| crystal | case | functional | remark | result |
|---|---|---|---|---|
| decomposition step of surface-bound cyclic CH(CH₂CH₃)CH₂CH₂CH₂CH₂CH₂ to cyclic C(CH₂CH₃)CH₂CH₂CH₂CH₂CH₂ plus adsorbed H on Ru(101̄5) | - | harmonic transition-state theory on RPBE//rev-vdW-DF2 | - | 300 °C reverse rate constant per site at unit coverages, log10(k/s⁻¹) 5.6; log10 of the reaction probability per gas-surface collision at 300 °C -14.7 |
| a-SiO₂ surface at a coverage of 4.1 OH/nm² | band of the Si-O stretch of OH bonded to Si (mixed with the motion of the slab's own bonds; one mode per cell) at the reacting site after the step O-H* + SiMe3Cl → O-SiMe2Cl* + CH4, in-plane cell area of 1.5 nm² | DFT (PBEsol) | such values missed their lab check in r2SCAN+rVV10; one small patch, and a learned potential made the glass; the product may have lower forms; less sure, as it couples to atoms that were held | harmonic normal-mode frequency 903 cm-1 |
| a C dangling bond (backed by three Si) near the interface of SiO2 on the polar faces of 4H-SiC | 0.8 Å into the 4H-SiC from interface 2, the C face, (000-1), of 4H-SiC against SiO2, total charge 0, reaction: C• + H2 → C-H + H | HSE06 hybrid DFT | one path at one site in one model; this method missed its lab check | EIS − E(DB⁰) − E(H₂, gas) 0.68 eV; transition-state energy relative to the isolated neutral dangling bond and gas-phase H₂ 0.72 eV; ΔE_rxn (separated reactants → separated products) 0.08 eV |
| one Rh atom on free-standing monolayer 1T-PtSe2 with one Se vacancy in the upper face | - | r2SCAN+rVV10 | this method missed its lab check; a lower state that displaces an atom of the sheet isn't counted | −ΔE_ads at the most stable site, relative to the free atom 5.01 eV; relative energy of the deepest site (zero: Rh atom in its bulk) 0.78 eV; energy of the lowest-energy site referenced to the adatom on the pristine sheet -2.07 eV |
| pristine InAs(110) surface | etch step HBr(g) → Br (on 1 In) + H (on 1 As) (HBr splitting its H-Br bond, starting over In and As), surface area of 1.57 nm² per cell | transition-state theory on ωB97M-V//r2SCAN+rVV10 | not checked against measurements | log10 of the pseudo-first-order rate constant in s⁻¹ per free site, from the gas at 1 Torr and 25 °C 2.0; log10 of the pseudo-first-order rate constant in s⁻¹ per free site, from the gas at 1 Torr and 250 °C 2.3; log10 of the pseudo-first-order rate constant in s⁻¹ per free site, from the gas at 1 Torr and 600 °C 2.6; log10(k/s⁻¹) from the adsorbed state at 25 °C 5.0; log10(k/s⁻¹) from the adsorbed state at 250 °C 7.9; log10(k/s⁻¹) from the adsorbed state at 600 °C 9.4 |
| a-InZnO (In:Zn = 1:3) | 81 O atoms, pristine structure from quench run 3 | r2SCAN meta-GGA | not checked against measurements; a learned potential made the glass | initial-state O 1s XPS shift (std. dev. over atoms) 0.30 eV; minimum minus mean O 1s binding energy in the initial-state approximation -0.69 eV; maximum ΔEB(O 1s) (initial-state, relative to the atoms' mean) 0.59 eV |
| diamond-cubic Ge | Zr_Ge center, charge q = 0, with off-site relaxation of Zr, n_def = 1×10²⁰ cm⁻³ | r2SCAN + T-matrix and Boltzmann transport | this method missed its lab check | mean defect-induced phonon scattering rate at 0.5 THz 0.14 ns⁻¹; mean defect-induced phonon scattering rate at 1 THz 3.0 ns⁻¹; mean defect-induced phonon scattering rate at 1.5 THz 41 ns⁻¹; mean defect-induced phonon scattering rate at 2 THz 130 ns⁻¹; mean defect-induced phonon scattering rate at 3 THz 71 ns⁻¹; mean defect-induced phonon scattering rate at 4 THz 59 ns⁻¹ |
| substitutional Sn at a top-layer Si site of the Si-terminated NiSi₂(111) surface | - | rev-vdW-DF2 | - | vertical offset of Sn above the highest atoms of the clean substrate 0.64 Å; off-centre displacement of the tin atom 0.64 Å; nearest-neighbor Sn–Ni distance 2.65 Å; nearest-neighbor Sn–Si distance 3.01 Å; Sn Bader charge 0.46 e; maximum atomic displacement d_max in the host 0.05 Å |
| Si0.5Ge0.5(100)-(2×1), with one H on each dimer atom | reaction BuSH → SBu* + H* (by S-H scission, opening one of the surface's Si-Ge bonds; BuSH = butanethiol), 1.22 nm² cell, gas at 10 Pa | transition-state theory on rev-vdW-DF2//r2SCAN+rVV10 | this method missed its lab check on sticking probabilities; a higher saddle may lie on the way; one random arrangement of the alloy; the product can fall back, so it assumes a further step that takes 1 s; the saddle covers only part of the step | log10 of net reaction events per site per second at 150 °C, disregarding competing reactions -9.5; log10 of net reaction events per site per second at 250 °C, disregarding competing reactions -8.1; log10 of net reaction events per site per second at 350 °C, disregarding competing reactions -8.6; log10 of net reaction events per site per second at 450 °C, disregarding competing reactions -9.2 |
| tetragonal (P42/nmc) ZrO2 with Be on 9.38% of the cation sites and compensating vacancies on 4.69% of the O sites | stress-free, one quasi-random Zr29Be3O61 cell | DFT-LDA | not checked against measurements; the tetragonal cell is distorted, and is tetragonal only on average | shortest axis of the pseudocubic unit cell 5.032 Å; intermediate edge length of the pseudocubic cell 5.058 Å; longest edge of the pseudocubic cell 5.076 Å |
| V_Si on the Sc/Si-terminated (001) surface of CrB-type ScSi | without surface reconstruction | r2SCAN meta-GGA | not checked against measurements; may include the magnetism of the slab's underside; uses lower magnetic states in which it wasn't relaxed | Vineyard prefactor for hopping along [100] 52 THz; magnitude of the imaginary frequency at the saddle point, along [100] 2.4 THz |
| BCl₃ on bare θ-TaN(0001) with an Ta outermost layer | molecular adsorption, coverage 1.12 nm⁻² | rev-vdW-DF2 | the same calculation in r2SCAN+rVV10 missed its lab check; the surface is metastable, as it has a lower form; at best metastable, as a reacted form is lower in r2SCAN+rVV10 | energy of adsorption, negative when adsorption is favorable -2.50 eV |